Compound, Symmetry, Functional, 5d orbital population per Ta atom (occupied states), Centroid of the occupied Ta 5d PDOS (E_F = 0) [eV], 3d orbital population per V atom (occupied states), Centroid of the occupied V 3d PDOS (E_F = 0) [eV], 5d orbital population per Pt atom (occupied states), Centroid of the occupied Pt 5d PDOS (E_F = 0) [eV]
Ta2VPt, Ama2, r2SCAN, 4.1, -2.67, 3.9, -1.69, 8.7, -4.74